Computed values

compound; case; theory; remark; electrostatic potential step at s = 4.51 Å (vacuum above minus below) [V]
AlInSSe2 monolayer of the α-In2Se3 structure type, stacked Se-Al-S-In-Se upward from the bottom; homogeneous switching, fixed lattice constants, start: fourfold cation beneath, sixfold above, s = all-atom path length, polar state with fourfold cation beneath; r2SCAN+rVV10; not checked against measurements; 1.74